Tl<sub>3</sub>S<sub>2</sub> in Pm by evGW0 from r2SCAN → E<sub>g</sub>^dir (evGW₀) 1.10 eV
Ba8Bi4O17 in Cm by evGW0 from r2SCAN → E<sub>g</sub>^dir (evGW₀) 2.50 eV